Calculated properties

formula & space group & case & theory & optical transition energy (median) [eV] \\
\hline
LiBi$_{2}$NbO$_{6}$ & R3 & R3 order with 50% unlike pairs & HSE06 & 6.856 \\